Computed values

We ran r2SCAN on Sb substituting for Ti in corundum-type Ti2O3 in R-3c (1 in 16) and found that its length of lattice vector a is 5.157 angstrom, its lattice parameter c is 13.76 angstrom, its mean dopant–neighbour distance over the 6 closest atoms is 2.212 angstrom and its lattice volume change on a per-atom basis is 2.435 %.

We ran HSE06 on Cu substituting for Ga in Ga2S2Te in I41md (1 in 16) and found that its length of lattice vector a is 7.177 angstrom, its lattice parameter c is 10.30 angstrom, its mean dopant–neighbour distance over the 4 closest atoms is 2.354 angstrom and its lattice volume change on a per-atom basis is 0.608 %.

We ran r²SCAN+D3(BJ) on Se substituting for S (site 5 of 8) in TaNb2WS8 in R3m (1 in 24) and found that its length of lattice vector a is 3.293 angstrom, its lattice parameter c is 73.06 angstrom, its mean dopant–neighbour distance over the 3 closest atoms is 2.583 angstrom and its lattice volume change on a per-atom basis is 0.587 %.

We ran PBEsol on the Pt_Rh defect in tetragonal InRh2U2 in P4/mbm (25% Pt) and found that its length of lattice vector a is 7.600 angstrom, its lattice parameter c is 3.483 angstrom, its mean dopant–neighbour distance over the 9 closest atoms is 2.906 angstrom and its lattice volume change on a per-atom basis is 1.690 %.

We ran r2SCAN on the Sb_Sn defect in tetragonal CZTSe (Cu2ZnSnSe4) in I-42m (1 in 4) and found that its length of lattice vector a is 5.709 angstrom, its lattice parameter c is 11.42 angstrom, its mean dopant–neighbour distance over the 4 closest atoms is 2.682 angstrom and its lattice volume change on a per-atom basis is 0.664 %.

When orthorhombic GaPd2U in Pnma is calculated with PBEsol, the length of lattice vector a is 7.739 angstrom, the unit-cell edge length b is 6.706 angstrom and the lattice parameter c is 5.517 angstrom.

When YZnIn2 in P4/mmm is calculated with r2SCAN, the length of lattice vector a is 4.465 angstrom and the lattice parameter c is 4.487 angstrom.

We ran r2SCAN on the Li_Cu defect in tetragonal CuYOSe in P4/nmm (1 in 8) and found that its length of lattice vector a is 3.875 angstrom, its lattice parameter c is 8.748 angstrom, its mean dopant–neighbour distance over the 8 closest atoms is 2.646 angstrom and its lattice volume change on a per-atom basis is 0.292 %.

When monoclinic WSb2S in C2/m is calculated with r2SCAN, the length of lattice vector a is 18.50 angstrom, the unit-cell edge length b is 3.221 angstrom, the lattice parameter c is 6.548 angstrom, the mass density is 7.842 g/cc, the ⟨dNN⟩ is 2.615 angstrom and the conventional unit cell angle β is 94.35 °.

We ran r2SCAN on the S_Br defect (1-fold site) in tetragonal rubidium hexabromotellurate (Rb2TeBr6) in I4/m (1 in 24) and found that its length of lattice vector a is 7.579 angstrom, its lattice parameter c is 11.05 angstrom, its average nearest-neighbor distance at the doped site is 2.281 angstrom and its lattice volume change on a per-atom basis is -1.201 %.

When the As_Si defect (next to 3 Hf and 6 Pt) in monoclinic Pt4Hf3Si4 in C2/m (1 in 12) is calculated with r2SCAN, the length of lattice vector a is 7.881 angstrom, the unit-cell edge length b is 13.04 angstrom, the lattice parameter c is 4.014 angstrom, the mean dopant–neighbour distance over the 9 closest atoms is 2.688 angstrom and the lattice volume change on a per-atom basis is 0.854 %.

We ran r2SCAN on the As_Ge defect (9-fold site) in monoclinic Au2Sr2Ge3 in P21/m (1 in 12) and found that its length of lattice vector a is 4.648 angstrom, its unit-cell edge length b is 7.197 angstrom, its lattice parameter c is 10.01 angstrom, its mean dopant–neighbour distance over the 9 closest atoms is 3.086 angstrom and its lattice volume change on a per-atom basis is 0.960 %.

When La substituting for Ba in antiperovskite Ba3SnO in Pm-3m (8.33% La) is calculated with r2SCAN, the length of lattice vector a is 5.433 angstrom, the mean dopant–neighbour distance over the 2 closest atoms is 2.416 angstrom and the lattice volume change on a per-atom basis is -1.901 %.

We ran r2SCAN on the Co_Si defect (site 6 of 9) in trigonal Sn2Si9C in P3m1 (1 in 27) and found that its length of lattice vector a is 3.830 angstrom, its lattice parameter c is 19.15 angstrom, its mean dopant–neighbour distance over the 4 closest atoms is 2.200 angstrom and its lattice volume change on a per-atom basis is -1.053 %.

When the Sn_Al defect (site 3 of 4) in rhombohedral ZrHf2Al4C6 in R3m (1 in 16) is calculated with r2SCAN, the length of lattice vector a is 3.328 angstrom, the lattice parameter c is 49.27 angstrom, the mean dopant–neighbour distance over the 4 closest atoms is 2.173 angstrom and the lattice volume change on a per-atom basis is 1.034 %.

When the Zn_Co defect in L12 Pt3Co (1 in 8) is calculated with r2SCAN, the length of lattice vector a is 3.873 angstrom, the mean dopant–neighbour distance over the 12 closest atoms is 2.751 angstrom and the lattice volume change on a per-atom basis is 0.228 %.

When the Ge_Al defect in tetragonal aluminum niobate (AlNbO4) in I41md (1 in 6) is calculated with r2SCAN, the length of lattice vector a is 6.454 angstrom, the lattice parameter c is 5.968 angstrom, the mean dopant–neighbour distance over the 6 closest atoms is 1.915 angstrom and the lattice volume change on a per-atom basis is 0.434 %.

When rhombohedral ZnAgMgSr in R3m is calculated with r2SCAN, the length of lattice vector a is 4.689 angstrom, the lattice parameter c is 16.36 angstrom, the mass density is 4.562 g/cc, the ⟨dNN⟩ is 2.849 angstrom and the min. internuclear distance is 2.737 angstrom.

When Zn substituting for Ge in CaGeO3 perovskite in Pnma (1 in 8) is calculated with r2SCAN, the length of lattice vector a is 5.320 angstrom, the unit-cell edge length b is 7.483 angstrom, the lattice parameter c is 5.294 angstrom, the mean dopant–neighbour distance over the 6 closest atoms is 2.012 angstrom and the lattice volume change on a per-atom basis is 1.741 %.

When the W_Mo defect in cubic RuMoTaTi in F-43m (1 in 8) is calculated with r2SCAN, the length of lattice vector a is 6.291 angstrom, the mean dopant–neighbour distance over the 8 closest atoms is 2.731 angstrom and the lattice volume change on a per-atom basis is 0.089 %.

We ran r²SCAN+D3(BJ) on the Al_As defect (3-fold site) in alpha-arsenic telluride (1 in 12) and found that its length of lattice vector a is 14.66 angstrom, its unit-cell edge length b is 4.005 angstrom, its lattice parameter c is 10.03 angstrom, its mean dopant–neighbour distance over the 3 closest atoms is 2.701 angstrom and its lattice volume change on a per-atom basis is 0.236 %.

When monoclinic CoFCl in P21/m is calculated with r²SCAN+rVV10, the length of lattice vector a is 5.563 angstrom, the unit-cell edge length b is 3.350 angstrom, the mass density is 3.693 g/cc, the ⟨dNN⟩ is 2.149 angstrom, the conventional unit cell angle β is 109.2 ° and the mean interlayer distance is 5.471 angstrom.

We ran PBEsol on tetragonal Al3FeSc4 in P4/mmm and found that its length of lattice vector a is 3.206 angstrom, its lattice parameter c is 13.77 angstrom, its mass density is 3.714 g/cc, its ⟨dNN⟩ is 2.821 angstrom and its min. internuclear distance is 2.685 angstrom.

When the C_N defect (next to 4 Ga) in rhombohedral AlGa3N2P2 in R3m (12.5% C) is calculated with r2SCAN, the length of lattice vector a is 3.494 angstrom, the lattice parameter c is 35.25 angstrom, the mean dopant–neighbour distance over the 4 closest atoms is 2.023 angstrom and the lattice volume change on a per-atom basis is -0.267 %.